DFT results

Compound & Space group & System & Theory & Result \\
\hline
BiSb$_3$Se$_4$Te$_2$ & No. 6 & biaxially strained by +3% in the (001) plane & PBE+D3(BJ) & lattice parameter along the a axis 7.381 Å; lattice constant b 4.252 Å; c-axis length 9.579 Å; theoretical density 6.542 g/cm³; mean distance to the closest neighbouring atom 2.866 Å; shortest Se–neighbor distance in the first coordination shell 2.737 Å \\
TaOTe & No. 31 & - & PBEsol & E$_{form}$ -1.25 eV/atom \\
GeSe$_2$O$_6$ & No. 14 & - & MACE-MPA-0 (machine-learned potential) & volume per atom 14.9 Å³ per atom \\
IrPtNi$_6$Si$_8$ & No. 6 & biaxially strained by +1.2% in the (001) plane & optB88-vdW & average DOS within approximately ±0.4 eV of the Fermi level 0.276 states/eV per atom \\